First-principles data

titanium oxide (TiO2) [P42/mnm], cleavage on the (111) plane, rutile-type, corrugated cut interlocking by 0.24 Å, O-terminated on both sides / r2SCAN+rVV10 on r2SCAN geometries (remark: not checked against measurements; this cut was chosen for its relaxed work, and a flat one may break fewer bonds) / ideal cleavage strength (rigid separation, estimated at the opening where the r2SCAN stress peaks): 41.9 GPa